DFT results

hybrid DFT (HSE06) run on Ba3Ag4Sn2 (space group C2/m), (010) face, 9.6 Å film finished: D(E) averaged from about 0.2 eV below to about 0.2 eV above E_F = 0.559 states/eV per atom
r²SCAN+rVV10 run on HfNb2Te6 (space group C2/m) finished: D(E) averaged from about 0.2 eV below to about 0.2 eV above E_F = 0.508 states/eV per atom
hybrid DFT (HSE06) run on GaAl5 (space group P-6m2), (11-20) face, 7.1 Å film (remark: doubtful) finished: D(E) averaged from about 0.2 eV below to about 0.2 eV above E_F = 0.453 states/eV per atom
r²SCAN+rVV10 run on Sc2Co2Zn (space group Immm) finished: D(E) averaged from about 0.2 eV below to about 0.2 eV above E_F = 0.663 states/eV per atom